Simulation summary

| Formula | Case | Functional | Remark | Infrared intensity (per cell, field normal to the surface) [km/mol] |
|---|---|---|---|---|
| α-cristobalite SiO2(101) with 4.9 single silanols per nm² | band of the bend of OH bonded to Si (mixed with the umbrella of CH3 bonded to Si; the higher in wavenumber of 2 such; one mode per cell) at the reacting site after the step O-H* + SiMe2(NMe2)2 → O-SiMe2(NMe2)* + HNMe2, 1.6 nm² cell | r2SCAN+rVV10 | not checked against measurements; the product may have lower forms | 54 |